Simulation summary

Formula & Space group & Case & Functional & Remark & top zone-centre optical mode [1/cm] \\
\hline
LiBiO3 & R-3c & - & GGA-PBE & without LO-TO splitting & 586 \\
NaCrSe2 (sodium chromium selenide) & R-3m & shear strain of +3% between the [0001] and [1-100] directions & PET-OMat-S (machine-learned potential) & without LO-TO splitting & 255 \\
CdHgSTe & P3m1 & +1% [0001] uniaxial strain, lateral dimensions fixed & PBEsol+D3 & without LO-TO splitting & 273 \\
PdCuSnBi intermetallic & P3m1 & - & MACE-MPA-0 (machine-learned potential) & without LO-TO splitting & 188 \\